## In-Ga-Zn oxide (amorphous, 10:1:1 metal atomic ratio), 13 O atoms (those within 4 Å of the defect) at an O vacancy (charge 0; the missing O was bonded to 3 In and 1 Ga; nearest metals Ga at 1.7 Å, In at 1.9 Å, In at 2.4 Å, In at 2.9 Å and In at 3.5 Å)
DFT-r2SCAN results
remark: not checked against measurements; a learned potential made the glass
mean initial-state O 1s binding-energy shift (relative to the same atoms without the defect): 0.02 eV

## WC [P-6m2], WC-type structure, in shear on (0001) along [2-1-10], other stresses relaxed
RPBE results
remark: past the first instability in r2SCAN
true shear stress (at 17.5% shear strain): 39.0 GPa
true shear stress (at 21% shear strain): 41.0 GPa
true shear stress (at 22.9% shear strain): 41.5 GPa
true shear stress (at 24.5% shear strain): 41.2 GPa
true shear stress (at 26.2% shear strain): 39.9 GPa
true shear stress (at 28% shear strain): 37.5 GPa